DFT results

At the r2SCAN+U level, CuBi2F11 (space group P-1, no. 2) shows a magnitude of the Cu spin magnetic moment with spin-orbit coupling of 0.78 μB.
At the r²SCAN level, NiTi5Sb3 (space group P6_3/mcm, no. 193) shows a magnitude of the Ni spin magnetic moment with spin-orbit coupling of 0.19 μB.
According to r²SCAN, IrMgPb2O6 (space group P2_1/c, no. 14) has a magnitude of the Ir spin magnetic moment with spin-orbit coupling of 0.84 μB and a magnitude of the O spin magnetic moment with spin-orbit coupling of 0.13 μB.
According to r2SCAN+U+rVV10, TiTl2NaI6 (space group P1, no. 1) has a magnitude of the Ti spin magnetic moment with spin-orbit coupling of 0.96 μB and a total spin mag. moment incl. SO coupling of 1.00 μB per formula unit.
According to r2SCAN+U, NpAlLaO6 (space group P-31c, no. 163) has a magnitude of the Np spin magnetic moment with spin-orbit coupling of 0.98 μB and a total spin mag. moment incl. SO coupling of 0.94 μB per formula unit.
At the r2SCAN+rVV10 level, EuHI (space group P4/nmm, no. 129) shows a magnitude of the Eu spin magnetic moment with spin-orbit coupling of 6.68 μB and a total spin mag. moment incl. SO coupling of 6.98 μB per formula unit.
According to r²SCAN, Mn2Th2Ge2C (space group C2/m, no. 12) has a magnitude of the Mn spin magnetic moment with spin-orbit coupling of 2.85 μB.
At the r2SCAN+rVV10 level, CuFrCl3 (space group C2/c, no. 15) shows a magnitude of the Cu spin magnetic moment with spin-orbit coupling of 0.58 μB and a magnitude of the Cl spin magnetic moment with spin-orbit coupling of 0.11 μB.